1. AlP(100)/PbZrO3(001): r2SCAN+rVV10 with HSE06 band edges VBO (AlP relative to PbZrO3) -0.15 eV, CBO (AlP relative to PbZrO3) -1.42 eV
2. Rb2PtS2(001)/Ca2Ge(001): r2SCAN+rVV10 with HSE06 band edges VBO (Rb2PtS2 relative to Ca2Ge) -1.86 eV, CBO (Rb2PtS2 relative to Ca2Ge) -0.15 eV